{"compound": "the gas-phase dissociative electron attachment e⁻ + SeMePh → SeMe⁻ + Ph", "method": "B2GP-PLYP-D3(BJ)//ωB97X-D3(BJ)", "remark": "not checked against measurements", "thermochemical threshold energy at 0 K [eV]": 1.53}
{"compound": "tetragonal ordered Mg0.5Zn0.5Se", "space_group": "P-4m2", "system": "Be incorporated on the Zn sublattice, ordered alloy", "method": "r2SCAN+rVV10", "Bader charge of the Be atom (defect charge 0) [e]": 1.65}